Calculations on a (001)-oriented film of ScNiAl2 (thickness of about 13 Å, with substitution of the outermost Al by Sn) with DFT (LDA) yield a vacuum work function of 4.69 eV. Calculations on monoclinic MgCdHgTe3 (010) in Cm (film thickness 4.6 Å) with HSEsol yield an EA of 3.29 eV. Calculations on monoclinic Y4SiPSe2 in P2/m with DFT-HSE06 yield an average DOS within approximately ±0.4 eV of the Fermi level of 0.214 states/eV per atom, a modulus of rigidity (Hill average) of 53.97 GPa, a VRH Young's modulus of 131.8 GPa, a VRH Poisson's ratio of 0.221, a longitudinal wave velocity of the polycrystalline aggregate of 5.510 km s⁻¹ and a transverse sound velocity vt of the polycrystalline aggregate of 3.297 km s⁻¹. Calculations on BiSO in I4/mmm with DFT-PBEsol (remark: without LO-TO splitting) yield a highest Γ-point phonon frequency of 506 cm^-1. With DFT-HSE06, we obtain for rhombohedral BaRhCu2 (11-20) in R-3m (film thickness 6.4 Å) a calculated bandgap energy of 0.00 eV. With vdW-DF-cx, we obtain for cubic FeRh2In (110) in Fm-3m (film thickness 4.4 Å) a net magnetic moment μ of 1.05 Bohr magnetons per atom. With DFT-r2SCAN, we obtain for iodine at the selenium position (next to 1 Sn and 2 V) in monoclinic VSnS2Se2 in Cm (on 1 of 12 sublattice sites) an average DOS within approximately ±0.4 eV of the Fermi level of 0.314 states/eV per atom, a spin polarization near the Fermi level of 72.21 %, a total spin moment ms of the cell of 6.928 Bohr magnetons and a maximum spin magnetic moment on a single atom of 1.498 Bohr magnetons. Calculations on tetragonal Ba4PBiO (100) in I4mm (film thickness 5.1 Å) with HISS+SOC (remark: doubtful: it includes the strain energy of another functional's geometry) yield a surface energy γ of 0.36 J m-2. Calculations on trigonal CoCu3In6 (11-20) in P3m1 (film thickness 8.9 Å) with DFT-r2SCAN yield a surface energy γ of 0.76 J m-2. Calculations on nitrogen at the oxygen position (1-fold site) in tetragonal BaH5O3Br in P4/nmm (on 1 of 12 sublattice sites) with HSE06+D3(BJ) yield a calculated widest gap in the density of states around EF of 3.313 eV, a calculated occupied-unoccupied gap of 2.704 eV, a total spin moment ms of the cell of 1 Bohr magnetons and a maximum spin magnetic moment on a single atom of 0.616 Bohr magnetons. Calculations on the neutral carbon self-interstitial in trigonal Hf4Cr2CN5 in P-3m1 (48-atom simulation cell, with respect to the elemental phases) with DFT-PBEsol yield an E_form of 2.31 eV. Calculations on tetragonal LaNbPO (100) in P4/nmm (film thickness 8.0 Å) with PBEsol+DMFT yield a largest screened d-shell local moment in the paramagnetic phase of 0.393 Bohr magnetons, a largest instantaneous d-electron local moment of 1.752 Bohr magnetons and a m*/m_band of 1.264. With DFT-PBEsol, we obtain for iridium at the cobalt position in orthorhombic Ca2CoNiN2 in Pmmm (on 1 of 4 sublattice sites) (remark: doubtful) a ΔE_sub of -0.14 eV. Calculations on trigonal Ta2Sn3S2Se8 in P3m1 with r²SCAN+D3(BJ) yield an a-axis lattice constant of 3.664 angstrom and a c-axis lattice parameter of 30.93 angstrom. Calculations on thallium at the indium position (9-fold site) in trigonal La3NiIn5 in P31m (on 1 of 15 sublattice sites) with HSEsol yield an average DOS within approximately ±0.4 eV of the Fermi level of 0.368 states/eV per atom. Calculations on Ni substituting for Al (site 2 of 2) in MgZr12Al3 in P4/mmm (1 in 6) with SevenNet-l3i5 (machine-learned potential) yield a ΔE_sub of 1.48 eV.